Computed values

We ran HSE06 hybrid DFT on Ru on Al's site in alpha-Al2O3 in R-3c (charge +2, spin 3/2, about C3 symmetry, nucleus: O with 1 Ru at 1.89 Å and 3 Al at 1.91 to 2.06 Å, 1.89 Å from the atom with the most spin, mean of 3 alike) and found that its isotropic ¹⁷O HFCC is -5.22 MHz, its ¹⁷O dipolar hyperfine coupling T (A∥ = a_iso + 2T) is 5.74 MHz, its ¹⁷O C_Q is -3.65 MHz, its asymmetry parameter of the electric-field-gradient (EFG) tensor is 0.53, its Voronoi atomic spin population ρ is 0.182 electrons and its atomic s spin population ρ_s (PAW sphere) is 0.003 electrons. We ran DD-PBE0 on HSE06 geometries on W substituting for Hf next to a vacant Hf site (W_Hf–Va_Hf) in monoclinic HfO2 (charge -1, spin 1/2, about C1 symmetry, nucleus: O with 4 Hf at 2.12 to 2.25 Å, 2.74 Å from the atom with the most spin) (remark: this charge is never the stable one) and found that its isotropic ¹⁷O HFCC is -3.84 MHz, its ¹⁷O dipolar hyperfine coupling T (A∥ = a_iso + 2T) is -3.33 MHz, its ¹⁷O C_Q is -0.59 MHz and its Voronoi atomic spin population ρ is 0.017 electrons. We ran DD-PBE0 on HSE06 geometries on Sc on Zr's site next to Y on Zr's site in monoclinic ZrO2 in P21/c (charge -1, spin 1/2, about C1 symmetry, nucleus: O with 3 Zr at 2.06 to 2.18 Å, 2.68 Å from the atom with the most spin) (remark: this charge is never the stable one) and found that its isotropic ¹⁷O HFCC is -9.28 MHz, its ¹⁷O dipolar hyperfine coupling T (A∥ = a_iso + 2T) is -10.3 MHz, its ¹⁷O C_Q is 0.89 MHz and its Voronoi atomic spin population ρ is 0.060 electrons.